DFT results

Formula  Space group  Case  Theory  Remark  Result
L11 PtCu  R$\bar{3}$m  [11$\bar{2}$0] axis strained by -1.5%, remaining dimensions unchanged  MACE-MPA-0 (machine-learned potential)  -  E$_{strain}$ 3.512 meV per atom; uniaxial stress (tension positive) -5.532 GPa
LaMnSiN  P4/nmm  [001] axis strained uniaxially by -1.2%  DFT (PBEsol)  -  E$_{strain}$ 1.641 meV per atom; uniaxial stress (tension positive) -2.862 GPa
RuCo3Ni3  R3m  +0.75% biaxial strain in the (0001) plane  PET-OMat-S (machine-learned potential)  -  E$_{strain}$ 1.717 meV per atom; average in-plane normal stress (+ tensile, − compressive) 3.201 GPa
RbKSrCr$_2$O$_8$  R3m  under biaxial strain of +4.5% in the (0001) plane  SevenNet-0 (machine-learned potential)  -  E$_{strain}$ 11.47 meV per atom; average in-plane normal stress (+ tensile, − compressive) 2.350 GPa
chlorogermane  Cmc2$_1$  under biaxial strain of +1% in the (001) plane  r2SCAN+D3(BJ)  -  E$_{strain}$ 0.121 meV per atom; average in-plane normal stress (+ tensile, − compressive) 0.126 GPa
SnGe$_2$SeTe$_2$  Cm  [010] axis strained uniaxially by -1.5%  DFT (PBEsol)  -  E$_{strain}$ 1.316 meV per atom; uniaxial stress (tension positive) -1.018 GPa
PbSn2S3  P-3m1  -2.25% uniaxial strain along [1-100], other dimensions held  optPBE-vdW  -  E$_{strain}$ 4.016 meV per atom; uniaxial stress (tension positive) -2.143 GPa
C38-type manganese aluminum germanide  -  [100] axis strained by +1%, remaining dimensions unchanged  PET-OMat-S (machine-learned potential)  -  E$_{strain}$ 0.804 meV per atom; uniaxial stress (tension positive) 1.714 GPa
BaPb2Te3  P-3m1  +1% biaxial strain in the (0001) plane, other dimensions held  MACE-MPA-0 (machine-learned potential)  -  E$_{strain}$ 1.816 meV per atom; average in-plane normal stress (+ tensile, − compressive) 0.744 GPa
aluminum tetraoxycarbide  Cmc2$_1$  [001] axis strained uniaxially by +1%  MACE-MPA-0 (machine-learned potential)  -  E$_{strain}$ 0.599 meV per atom; uniaxial stress (tension positive) 1.541 GPa
B2 RhIn  -  under biaxial strain of -1.5% in the (001) plane  WC  doubtful  E$_{strain}$ -3.805 meV per atom
calcium stannate  R$\bar{3}$  under biaxial strain of -3% in the (0001) plane  r2SCAN meta-GGA  -  E$_{strain}$ 24.66 meV per atom; average in-plane normal stress (+ tensile, − compressive) -9.699 GPa
ScPdSn  P$\bar{6}$2m  [0001] axis strained uniaxially by +2%  PET-OMat-S (machine-learned potential)  -  E$_{strain}$ 1.884 meV per atom; uniaxial stress (tension positive) 1.445 GPa
In$_2$Al$_5$P$_5$Sb$_2$  R3m  [11$\bar{2}$0] axis strained by +3%, remaining dimensions unchanged  DFT (PBEsol)  -  E$_{strain}$ 7.822 meV per atom; uniaxial stress (tension positive) 3.391 GPa
V6AlGa  P-4m2  -1.5% biaxial strain in the (001) plane, other dimensions held  PET-OMat-S (machine-learned potential)  doubtful: this method may have relaxed the cell to another structure than the given one  E$_{strain}$ 7.194 meV per atom; average in-plane normal stress (+ tensile, − compressive) -5.799 GPa
Cu$_6$SiGe  Pmm2  [100] axis strained uniaxially by -3%  MACE-MPA-0 (machine-learned potential)  -  E$_{strain}$ 4.405 meV per atom; uniaxial stress (tension positive) -3.873 GPa
Nb$_3$MoRu$_2$  P4/mmm  (001)-plane biaxial strain: +2%, cell clamped out of plane  MACE-MPA-0 (machine-learned potential)  -  E$_{strain}$ 20.39 meV per atom; average in-plane normal stress (+ tensile, − compressive) 9.545 GPa
Cu3Au-type PdCu$_3$  -  [110] axis strained uniaxially by -0.75%  EAM (force field)  -  E$_{strain}$ 0.197 meV per atom; uniaxial stress (tension positive) -0.688 GPa
MnSbS$_2$Br  C2/m  (001)-plane biaxial strain: -3%, cell clamped out of plane  MACE-MPA-0 (machine-learned potential)  -  E$_{strain}$ 12.44 meV per atom; average in-plane normal stress (+ tensile, − compressive) -2.911 GPa
theta-Al2Cu  I4/mcm  -1.5% uniaxial strain along [100]  EAM (force field)  -  E$_{strain}$ 1.627 meV per atom; uniaxial stress (tension positive) -2.364 GPa
Ni$_2$AgCuAl$_6$  P3m1  under +3% shear between [0001] and [11$\bar{2}$0]  MACE-MPA-0 (machine-learned potential)  -  E$_{strain}$ 2.515 meV per atom; shear stress 1.785 GPa
Cu4AlGa2BS8  C2  -1.5% biaxial strain in the (001) plane, other dimensions held  MACE-MPA-0 (machine-learned potential)  -  E$_{strain}$ 4.808 meV per atom; average in-plane normal stress (+ tensile, − compressive) -2.993 GPa
ZnNi5  Cmmm  +1.5% uniaxial strain along [100]  PET-OMat-S (machine-learned potential)  -  E$_{strain}$ 1.028 meV per atom; uniaxial stress (tension positive) 2.014 GPa
calcium metavanadate  C2/m  under biaxial strain of -1.2% in the (001) plane  SevenNet-0 (machine-learned potential)  doubtful: it relaxed to a cell whose proportions differ from the given one's by over 8%  E$_{strain}$ 0.896 meV per atom; average in-plane normal stress (+ tensile, − compressive) -0.738 GPa
N-niobium pentoxide  -  (001)-plane biaxial strain: -3.6%, cell clamped out of plane  PET-MAD-S 1.6 (machine-learned potential)  -  E$_{strain}$ 41.45 meV per atom; average in-plane normal stress (+ tensile, − compressive) -13.55 GPa
Ag$_4$Au$_4$Al  Cm  under biaxial strain of +1% in the (001) plane  EAM (force field)  -  E$_{strain}$ 0.871 meV per atom; average in-plane normal stress (+ tensile, − compressive) 0.788 GPa
Ga$_6$AlAs$_6$Sb  R3m  under biaxial strain of +3% in the (11$\bar{2}$0) plane  r2SCAN meta-GGA  -  E$_{strain}$ 18.61 meV per atom; average in-plane normal stress (+ tensile, − compressive) 4.117 GPa
η-uranium trioxide  -  under +3.6% shear between [100] and [010]  LDA+U  -  E$_{strain}$ 5.268 meV per atom; shear stress 3.509 GPa
A15 Nb3Si  Pm-3n  +1.6% uniaxial strain along [001]  DFT (PBEsol)  doubtful  E$_{strain}$ 2.991 meV per atom
Mg$_3$ZnO$_4$  Pmmm  under biaxial strain of +2% in the (100) plane  DFT (PBEsol)  -  E$_{strain}$ 7.994 meV per atom; average in-plane normal stress (+ tensile, − compressive) 6.899 GPa
C18H4Cl4As4S4  P-1  +1.5% uniaxial strain along [001]  r2SCAN+D3(BJ)  -  E$_{strain}$ 0.415 meV per atom; uniaxial stress (tension positive) 0.535 GPa
Sr$_6$AlInO$_2$  Fm$\bar{3}$m  under biaxial strain of +1.5% in the (001) plane  PET-MAD-S 1.6 (machine-learned potential)  -  E$_{strain}$ 2.932 meV per atom; average in-plane normal stress (+ tensile, − compressive) 1.083 GPa